DFT results

r²SCAN+rVV10 gives S_1 on Pt(111) (remark: the program warned about an electronic state) a shortest distance to an Pt atom at the transition state of the lowest-barrier hop of 2.21 Å, a z_TS − z_top(clean) for the lowest-barrier hop of 1.60 Å, a Bader charge at the saddle point of the lowest-barrier hop of -0.11 e and an absolute value of the Hirshfeld-projected spin moment on the adatom, easiest-hop TS of 0.00 μB.